Simulation summary

WC run on ordered W₀.₆₂₅Mo₀.₃₇₅ in P2, No. 3 finished: theoretical E_gap = 0.0 eV
PBE run on FeCuC₂O₆ in R-3, No. 148 (remark: doubtful: the gap is so narrow that the bands may be crossed or inverted) finished: theoretical E_gap = 0.0 eV
HSEsol run on ordered GeS₁.₅Se₀.₅ in P3m1, No. 156, on the lattice of Sn2S3Se (remark: doubtful: the step to a band edge, which was taken from another method's bands, may not hold here) finished: theoretical E_gap = 0.8 eV
LDA run on TiB in Pnma, +1.6% biaxial strain in the (001) plane finished: theoretical E_gap = 0.0 eV [measured: unstrained TiB (Pnma): band gap 0 eV (a metal, no gap)]
PBE run on Ta₂O₅ in Pmmn, No. 59, -2.25% uniaxial strain along [010] finished: theoretical E_gap = 2.5 eV [measured: unstrained Ta2O5 (phase not stated): band gap 3.9 eV]
PBE run on ordered LiFeP₀.₅As₀.₅ in P4mm, No. 99, +2% biaxial strain in the (110) plane finished: theoretical E_gap = 0.0 eV
HSE06 run on CuBiSeO in P4/nmm, No. 129, -3% biaxial strain in the (110) plane finished: theoretical E_gap = 1.2 eV [measured: unstrained CuBiSeO (ZrSiCuAs type, P4/nmm): band gap 0.8 eV (indirect)]
PBE run on ordered GaAs₀.₈Sb₀.₂ in R3m, No. 160, -2% biaxial strain in the (10-10) plane finished: theoretical E_gap = 0.0 eV
HSE06@PBE run on AlBN₂ in Pmm2, No. 25 finished: theoretical E_gap = 3.9 eV
PW91 run on WGe2 in I4/mmm, +1.5% uniaxial strain along [001] finished: theoretical E_gap = 0.0 eV
HSE06 run on ordered Ge₀.₂₅Si₀.₇₅O₂ in C2/m, No. 12 finished: theoretical E_gap = 5.6 eV
PBEsol run on Y2Sc2InN5 in R3m, -0.75% uniaxial strain along [0001] finished: theoretical E_gap = 0.5 eV
r2SCAN run on Nd2CuO4-type PdLa₂O₄ finished: theoretical E_gap = 0.0 eV
PBE run on MgCdHg2Te4 in Pmm2, -1.5% uniaxial strain along [001] finished: theoretical E_gap = 0.2 eV
r2SCAN run on AlIn₂Y₃N₆ in P4mm, No. 99 finished: theoretical E_gap = 0.9 eV
GLLB-SC run on PtZrSe₄, ultrathin sheet finished: theoretical E_gap = 0.4 eV
r2SCAN+rVV10 run on PbHgS2 in P3m1 finished: theoretical E_gap = 1.0 eV
LDA run on V₂WNbS₈ in P-6m2, No. 187, spins ferromagnetic finished: theoretical E_gap = 0.0 eV
SCAN run on IrCu3Al8 in C222, +3% biaxial strain in the (001) plane, other dimensions held finished: theoretical E_gap = 0.0 eV
HSE06@PBE run on Bi₅Sb₃Se₁₂ in Pm, No. 6 finished: theoretical E_gap = 1.4 eV
PBE run on Al₆Ru₃Ti in Amm2, No. 38, +2% biaxial strain in the (010) plane finished: theoretical E_gap = 0.0 eV
HSE06 run on TaLiS2 in P63/mmc finished: theoretical E_gap = 0.6 eV
RPBE run on TaLi₂AsO₆ in R3, No. 146, on the lattice of Li2TaNbO6 finished: theoretical E_gap = 2.6 eV
PBE run on TiSrSi₂ in Pmc2₁, No. 26, at 2 GPa finished: theoretical E_gap = 0.0 eV